Computed values

According to r²SCAN molecular dynamics, the recoil ejection of Al from the surface of initially bare Al(110), then modified (added Cl: 6.7 per nm²) (kick along the outward normal to the Al atom, which has 7 Al-Al and 2 Al-Cl bonds to the surface and lies 2.08 Å below the highest atom, 0.90 nm² cell at 0 K, one trajectory after a recoil of 8.192 eV, the departing fragment being the kicked atoms with any ligands that hung on them, less any that have broken away) has a greatest force pulling the departing fragment back of 7.84 eV/Å and a rise of the departing fragment at the maximum attractive force of 1.07 Å.
According to r²SCAN molecular dynamics, the recoil ejection of HfBr from the surface of rearranged form of bare monoclinic HfO2(001), then modified (O replaced by 2 Br: 0.9 per nm²) (kick along the outward normal to the group HfBr as a whole with ligands that it shared with its neighbours, which has 5 Hf-O and 2 Br-Hf bonds to the surface and whose Hf lies 1.92 Å below the highest atom, 1.06 nm² cell at 0 K, one trajectory after a recoil of 20.49 eV, the departing fragment being the kicked atoms with any ligands that hung on them, less any that have broken away) has a greatest force pulling the departing fragment back of 6.68 eV/Å and a rise of the departing fragment at the maximum attractive force of 2.65 Å.